Simulation summary

## ordered Zr0.5Hf0.5VSi2 (space group No. 25), under 4 GPa pressure
r2SCAN results
calculated band gap Eg: 0.00 eV

## ScGaO3 (space group No. 148)
PBEsol results
crystal density: 5.059 g/cm^3
mean distance to the closest neighbouring atom: 1.988 Å
lattice parameter a: 5.165 Å
cell parameter along the c axis: 27.73 Å

## Sr2TiSnO6 (space group No. 225)
r2SCAN results
remark: doubtful: it includes the strain energy of another functional's geometry
heat of formation: -2.99 eV atom⁻¹

## Sr2TiTaO6 (space group No. 123), -1.5% axial strain in the [100] direction
WC results
density of electronic states g(E) within roughly 0.2 eV on either side of the Fermi level: 0.195 states/eV per atom
E_strain: 3.283 meV per atom
uniaxial stress (tension positive): -5.665 GPa

## Nb3Mo3NiAl (space group Pmm2)
LDA results
volume per atom: 15.1 Å³ per atom

## Sn2Ge5Pb (space group R3m)
PBEsol results
density of electronic states g(E) within roughly 0.2 eV on either side of the Fermi level: 0.178 states/eV per atom

## Mg4TeO7 (space group No. 216)
PBEsol+D3 results
remark: doubtful
reciprocal of the direction-averaged inverse hole effective mass: 2.120 mₑ

## ordered YTa0.5Nb0.5O4 (space group No. 5), -2.4% axial strain in the [100] direction
PBE results
calculated smallest direct gap: 3.785 eV

## Zn2SSe (space group R3m)
PBEsol results
Hill-averaged shear modulus GH: 31.43 GPa
modulus of elasticity (Hill average): 82.19 GPa
elastic stiffness coefficient c11: 121.1 GPa
elastic stiffness coefficient c12: 49.82 GPa
elastic stiffness coefficient c13: 42.52 GPa

## TaRu3 (space group No. 221), +1.5% strain along [110], no Poisson relaxation
PET-OMat-S (machine-learned potential) results
E_strain: 4.147 meV per atom
uniaxial stress (tension positive): 5.852 GPa

## Sn2SeTe (space group P-6m2)
PBE results
volume per atom: 30.7 Å³ per atom

## ordered In0.5Ga0.5P0.25Sb0.75 (space group No. 160)
PBEsol results
heat of formation: -0.11 eV atom⁻¹

## La2O3 (space group No. 191), initial symmetry P-62m
PBE results
lowest optical phonon frequency at Γ (imaginary shown as negative): 61.82 1/cm
direction-averaged optical dielectric constant: 3.675
expt.: La2O3 (P-3m1): electronic permittivity = 4 (from refractive index squared)

## AlB5As6 (space group No. 189)
GFN1-xTB (tight binding) results
lowest optical phonon frequency at Γ (imaginary shown as negative): -270.8 1/cm

## Pd4Ga3Si (space group R3)
PBEsol results
density of electronic states g(E) within roughly 0.2 eV on either side of the Fermi level: 0.208 states/eV per atom

## ZrSnTe4 (space group P3m1), +0.8% biaxial strain in the (0001) plane
PBE+D3(BJ) results
density of electronic states g(E) within roughly 0.2 eV on either side of the Fermi level: 0.398 states/eV per atom
E_strain: 0.866 meV per atom
mean in-plane stress σ∥ (positive = tensile): 0.608 GPa